Calculated properties

DFT (r2SCAN) predicts that cubic La-Au-In compound LaAu₄In (F4̄3m, No. 216) has a plasma frequency of 1.56 eV, a rms Fermi velocity of 3.71 ×10⁵ m/s and a resistivity times mean free path of 79.0 ×10⁻¹⁶ Ω m².

DFT (r2SCAN) gives cubic Ti-Ni-Pt-In compound TiNiPtIn (F4̄3m, No. 216) a plasma frequency of 3.99 eV, a rms Fermi velocity of 3.40 ×10⁵ m/s and a resistivity times mean free path of 10.9 ×10⁻¹⁶ Ω m².

DFT (r2SCAN) gives orthorhombic V-Rh-Cu compound V₂Rh₃Cu (Cmmm, No. 65) a plasma frequency of 2.98 eV, a rms Fermi velocity of 2.77 ×10⁵ m/s, a resistivity times mean free path of 17.5 ×10⁻¹⁶ Ω m², a lowest plasma frequency of 2.48 eV, a highest plasma frequency of 3.27 eV and a resistivity times mean free path along best axis of 14.5 ×10⁻¹⁶ Ω m².

DFT (r2SCAN) predicts that rhombohedral ordered Ba₀.₇₅Sr₀.₂₅Pd₂ (R3m, No. 160) has a plasma frequency of 2.19 eV, a rms Fermi velocity of 3.48 ×10⁵ m/s, a resistivity times mean free path of 44.9 ×10⁻¹⁶ Ω m², a lowest plasma frequency of 2.15 eV, a highest plasma frequency of 2.27 eV and a resistivity times mean free path along best axis of 39.8 ×10⁻¹⁶ Ω m².

DFT (r2SCAN) predicts that tetragonal Ga₂Cu₂IrNiTi₂ (P4̄m2, No. 115) has a plasma frequency of 3.25 eV, a rms Fermi velocity of 2.98 ×10⁵ m/s, a resistivity times mean free path of 14.4 ×10⁻¹⁶ Ω m², a lowest plasma frequency of 3.13 eV, a highest plasma frequency of 3.47 eV and a resistivity times mean free path along best axis of 13.1 ×10⁻¹⁶ Ω m².

DFT (r2SCAN) predicts that trigonal strontium yttrium iridium oxide (SrYIrO₆) (P3̄1c, No. 163) has a plasma frequency of 0.95 eV, a rms Fermi velocity of 1.03 ×10⁵ m/s, a resistivity times mean free path of 59.5 ×10⁻¹⁶ Ω m², a lowest plasma frequency of 0.82 eV, a highest plasma frequency of 1.17 eV and a resistivity times mean free path along best axis of 39.7 ×10⁻¹⁶ Ω m².

DFT (r2SCAN) predicts that tetragonal manganese palladium copper nitride (Mn₂PdCuN) (P4/mmm, No. 123) has a plasma frequency of 2.33 eV, a rms Fermi velocity of 3.04 ×10⁵ m/s, a resistivity times mean free path of 33.4 ×10⁻¹⁶ Ω m², a lowest plasma frequency of 2.04 eV, a highest plasma frequency of 2.46 eV and a resistivity times mean free path along best axis of 31.2 ×10⁻¹⁶ Ω m².

DFT (r2SCAN) gives Au7Ga (Fm-3m) a plasma frequency of 6.69 eV, a rms Fermi velocity of 9.26 ×10⁵ m/s and a resistivity times mean free path of 10.8 ×10⁻¹⁶ Ω m².